{"formula": "SnGeSeTe", "sg": "Pm", "case": "sheet, 1 layer", "xc": "rev-vdW-DF2", "remark": "doubtful", "IP [eV]": 4.07}
{"formula": "(110)-oriented InSn surface", "sg": "I4₁/amd", "case": "8.6 Å film", "xc": "DFT-LDA", "remark": "doubtful", "mean density of states in a window of roughly ±0.2 eV centred on EF [states/eV per atom]": 0.507}